formula, space group, system, functional, remark, result
delafossite RhPdO2, -, -2% uniaxial strain along [11-20], r²SCAN, -, cell volume per atom 11.9 Å^3/atom
In6AlP4As3, R3m, -, r²SCAN, -, cell volume per atom 26.1 Å^3/atom
BaSr2La3N3O3, No. 8, -, GGA-PBEsol, doubtful: it relaxed to a cell whose proportions differ from the given one's by over 8%, bulk modulus 100 GPa
Ga4BAs5, I-4m2, +1% uniaxial strain along [100], CHGNet 0.3.0 (machine-learned potential), -, cell volume per atom 21.3 Å^3/atom